{"compound": "α-cristobalite SiO2(101) surface with 4.9 single silanol groups per nm²", "system": "loss peak (mostly the O-H stretch of weakly hydrogen-bonded OH bonded to Si) in the infrared difference spectrum (after less before, reacting groups only, field normal to the surface, 20 cm-1 line width) of the step La-O-H* + Hf(NMe2)4 → La-O-Hf(NMe2)3* + HNMe2 (earlier: LaCp3 binds at O-H and loses Cp as CpH, then H2O replaces the grafted group's Cp with OH, releasing CpH (twice)), computational cell 1.6 nm² in area", "method": "r²SCAN+rVV10", "remark": "such values missed their lab check in r2SCAN+rVV10; other bonds also changed, which the equation doesn't show; the product may have lower forms", "harmonic frequency [cm⁻¹]": 3771}